Computed values

InLi$_{3}$O$_{3}$ [#148]
functional: an optimally tuned hybrid with spin-orbit coupling
theoretical band-gap energy: 5.8 eV

Zr$_{6}$CrI$_{12}$ [#148], H interstitial defect
functional: r2SCAN+rVV10, against HSE06's band edges
ionization energy of the deepest defect level, measured from the nearer band edge: 0.57 eV
donor ionization energy: 0.57 eV
interstitial hydrogen acceptor energy E$_{A}$ − E$_{V}$: 1.56 eV

MgTl$_{2}$S$_{2}$ [#164]
functional: r2SCAN+rVV10
density ρ: 6.69 g/cm^3
formation energy with respect to competing phases: 31 meV per atom
cohesive energy per atom: 3.44 eV/atom

AlHF$_{2}$ [#1]
functional: DFT-HSE06
theoretical band-gap energy: 6.6 eV

Tl(BF4)F2 [P21], (001) surface
functional: r2SCAN+rVV10
E$_{vac}$ − E$_{VBM}$ (semilocal DFT): 11.27 eV
semi-local DFT electron affinity (EA): 8.60 eV

+0.51%-strained InP with Zn doping of 1.1×10¹⁵ cm⁻³
functional: effective-mass theory with HSE06 parameters and dopant level
dopant ionization energy: 36.9 meV
r.m.s. radius: 2.72 nm

HfSc$_{2}$ [#187]
functional: DFT-r2SCAN
formation energy per atom: 0.1 eV/atom

BeSiAsI [#164]
functional: HSE06+D3
formation energy per atom: 0.0 eV/atom